DFT results

With MGGAC, we obtain for the (100) surface plane of PdZrAs₂ (P4/nmm) (d_slab = 3.9 Å) a calculated E_g of 0.00 eV.
With hybrid DFT (HSE06), we obtain for the (010) surface of Hf2N2O (P21/m) (5.1 Å film) a calculated E_g of 2.39 eV.
With DFT (r2SCAN), we obtain for the (112̄0) surface plane of LaYZn₂In₂ (P3̄m1) (d_slab = 7.0 Å) a density of states within about 0.2 eV of the Fermi energy of 0.900 states/eV per atom.
Calculations on BaSbP₂ (C2/m) with DFT (r2SCAN) yield a density of states within about 0.4 eV of the Fermi energy of 0.067 states/eV per atom.
With TPSS, we obtain for a neutral Ge-on-Ag antisite (Ge_Ag) in BaMg₂AgGe (I4mm) (25-atom supercell, referenced to the pure elements) (remark: doubtful: it includes the strain energy of another functional's geometry) a formation enthalpy of -0.91 eV.
Calculations on Nb5Pd4Au (P4/mmm) with GAM yield a density of states within about 0.2 eV of the Fermi energy of 0.817 states/eV per atom.
Calculations on the (101̄0) surface plane of ordered Hf₀.₅Ti₀.₅N (P3̄m1) (d_slab = 8.9 Å) with DFT (r2SCAN) yield a surface formation energy of 2.61 J/m2.
With hybrid DFT (HSE06), we obtain for K2PuCl6 (C2/m) a largest local spin magnetic moment μ_spin of 4.248 μB.
With DFT-PBEsol, we obtain for the (110) surface plane of wolframite-type ScTaO₄ (P2/c) (d_slab = 11.0 Å) a surface formation energy of 1.48 J/m2.
Calculations on the (001) surface plane of AuCu₃In (Imma) (d_slab = 12.7 Å) with r²SCAN+SOC yield a density of states within about 0.2 eV of the Fermi energy of 0.278 states/eV per atom.
With revTPSS, we obtain for BeZn₂Hg₂Te₅ (Pm) a hole effective mass m_h* harmonically averaged over directions of 0.139 m₀ and a formation energy referenced to the R3m phases of BeZn₄Te₅ and BeHg₄Te₅ of 7.216 meV atom⁻¹.
Calculations on the (100) surface plane of Ba₃Pd₇In₂ (C2/m) (d_slab = 9.4 Å) with hybrid DFT (HSE06) yield a calculated E_g of 0.00 eV.